Calculated properties

crystal & symmetry & method & result \\
\hline
YCrTaO6 & P-31c & r2SCAN+U & ρ 6.35 g/cm³ \\
Ca2NiCu & P21/m & DFT-r2SCAN & density of states at the Fermi energy 0.42 per eV per atom \\
C9H9Br2CuN2 & C2/m & r2SCAN+rVV10 & convex hull distance ΔE_hull 247 meV atom⁻¹; crystal binding energy relative to isolated atoms 4.74 eV/atom; ρ 2.39 g/cm³ \\
LaNiAsO & P4/nmm & DFT-r2SCAN & number of electrons in occupied 4s states per As atom 1.7; barycentre of the filled part of the As 4s band referenced to the Fermi energy -11.71 eV; number of electrons in occupied 4p states per As atom 3.8; barycentre of the filled part of the As 4p band referenced to the Fermi energy -3.82 eV; number of electrons in occupied 2p states per O atom 4.7; barycentre of the filled part of the O 2p band referenced to the Fermi energy -4.06 eV \\
SrLaCuRuO6 & Pc & DFT-HSE06 & computed energy gap 2.24 eV \\
CrP4 & C2/c & DFT-r2SCAN & maximum integrated spin magnetization within an atomic sphere 1.49 Bohr magnetons \\
BrF3 & Cmc21 & r2SCAN+rVV10 & average Bader charge of Br 1.60 e; average Bader charge of F -0.53 e \\
Ag5BiS4 & Immm & DFT-r2SCAN & a-axis hole effective mass 0.21 m_e; hole effective mass along the b axis 0.26 m_e; effective mass of holes in the c direction 18 m_e \\
Ag5In2Sn2 & P-1 & DFT-r2SCAN & interband imaginary permittivity ε″ at 0.5 eV 150; interband imaginary permittivity ε″ at 0.75 eV 94; interband imaginary permittivity ε″ at 1 eV 72; interband imaginary permittivity ε″ at 1.25 eV 46; interband imaginary permittivity ε″ at 1.5 eV 35; interband imaginary permittivity ε″ at 2 eV 25 \\
Sr2Rh4InGa3 & P-4m2 & DFT-r2SCAN & PDOS(EF) of strontium 4d orbitals per eV per atom of Sr 0.25; PDOS(EF) of rhodium 4d orbitals per eV per atom of Rh 0.39; PDOS(EF) of indium 5s orbitals per eV per atom of In 0.078; PDOS(EF) of indium 5p orbitals per eV per atom of In 0.34; PDOS(EF) of gallium 4s orbitals per eV per atom of Ga 0.057; PDOS(EF) of gallium 4p orbitals per eV per atom of Ga 0.37 \\
Sr2HgBiP & P21/m & r2SCAN+rVV10 & N(EF) with SOC 0.002 per eV per atom \\
TmRhIn & P-62m & DFT-r2SCAN & compression modulus 112 GPa \\
Rb2CaBe2S4 & C2/m & DFT-r2SCAN & energy separation ΔE to the next valence band 0.25 eV \\
SrLa2Mg & P4mm & DFT-r2SCAN & interband imaginary permittivity ε″ at 3 eV 5.9; interband imaginary permittivity ε″ at 5 eV 2.0 \\
Yb3Pd & Pnma & DFT-r2SCAN & average Bader volume of Yb 25.0 Å³; average Bader volume of Pd 36.9 Å³ \\
Cr4InGaN2 & P-6m2 & DFT-r2SCAN & ħω_p 1.52 eV; vF,rms 2.09 ×10⁵ m/s; ρ0 × λ 52.5 ×10⁻¹⁶ Ω m²; minimum plasma frequency 1.33 eV; plasma frequency along the direction where it is highest 1.61 eV; resistivity scaling figure of merit ρλ for the best axis 48.4 ×10⁻¹⁶ Ω m² \\
K2NpO2Cl4 & C2/m & r2SCAN+U & net spin moment 0.11 μB per atom \\
ZrTiCo & Imma & DFT-r2SCAN & number of electrons in occupied 4d states per Zr atom 3.2; barycentre of the filled part of the Zr 4d band referenced to the Fermi energy -1.82 eV; number of electrons in occupied 3d states per Ti atom 2.9; barycentre of the filled part of the Ti 3d band referenced to the Fermi energy -1.66 eV; number of electrons in occupied 3d states per Co atom 7.9; barycentre of the filled part of the Co 3d band referenced to the Fermi energy -1.99 eV \\
Sr2Pd3GaAl4 & P-4m2 & DFT-r2SCAN & interband imaginary permittivity ε″ at 3 eV 4.8; interband imaginary permittivity ε″ at 5 eV 5.0 \\
Wadsley–Roth Nb9VO25 & - & DFT-r2SCAN & band gap pressure coefficient 20.1 meV/GPa; computed V(dE_g/dV) -3.20 eV; modulus of hydrostatic compression 159 GPa \\
AgMgCl4 & P21/c & DFT-HSE06 & computed energy gap 1.46 eV \\
MgNiPdAl & F-43m & DFT-r2SCAN & lightness (L*) 74; color coordinate a* 3; b* 2; C* value in CIELAB color space 4 \\
InTiVCl6 & C2/c & r2SCAN+U+rVV10 & net spin moment 0.00 μB per atom \\
C4H12Cl2FeO4 & P21/c & r2SCAN+rVV10 & number of electrons in occupied 2p states per O atom 4.6; occupied O 2p band center relative to the valence band maximum -6.70 eV; number of electrons in occupied 3p states per Cl atom 5.6; occupied Cl 3p band center relative to the valence band maximum -3.79 eV \\